## LiWO₃(OH)·H₂O [Pc, #7]
HSE06 results
calculated lowest direct bandgap: 4.03 eV

## AgAsS2 [Cc]
r2SCAN results
calculated lowest direct bandgap: 1.28 eV
measured: AgAsS2 (phase not stated): smallest direct gap = 2.14 eV (293 K, photoconductivity spectral maximum)